First-principles data

AM05 run on Sb2WO6 (Aea2) (remark: doubtful) finished: mean electron mass = 1.43 m_e
DFT (PBE) run on Cs2PbF6 (Fm-3m), at 1 GPa finished: mean electron mass = 1.12 m_e
PBE+D3(BJ) run on WS3 (P-421m), external pressure of 2 GPa (remark: doubtful: the gap is so narrow that the bands may be inverted) finished: mean electron mass = 1.23 m_e
DFT (PBEsol) run on TiSiC2 (P3m1), in the unit cell of HfSiC2 (remark: doubtful) finished: mean electron mass = 1.12 m_e
DFT (PBEsol) run on KCsTe (F-43m) finished: mean electron mass = 0.31 m_e
r2SCAN meta-GGA run on NbBiCa2O6 (Amm2) finished: mean electron mass = 0.81 m_e
DFT-LDA run on Ga3AlP3As (Cm), +3% biaxial strain in the (001) plane finished: mean electron mass = 0.22 m_e
DFT (PBEsol) run on Pb2Zn2S3Se (P3m1), on the lattice of Cd2Zn2S3Se finished: mean electron mass = 0.48 m_e
r2SCAN meta-GGA run on SnSi5 (Imm2) finished: mean electron mass = 0.27 m_e
DFT-LDA run on GaAuBr4 (C2/m), in the unit cell of AuInBr4 (remark: doubtful: the gap is so narrow that the bands may be inverted) finished: mean electron mass = 0.35 m_e
GLLB-SC run on ZrGeSi2O8 (C2), (100) biaxial strain, ε = -4.5% finished: mean electron mass = 0.73 m_e
DFT (PBEsol) run on AgCuAl2Se4 (I-4) finished: mean electron mass = 0.11 m_e